Simulation summary

Within r2SCAN+U, monoclinic Li4TiMoO6 (C2, no. 5) is found to have an energy separation to the next valence band of the same spin of 0.04 eV.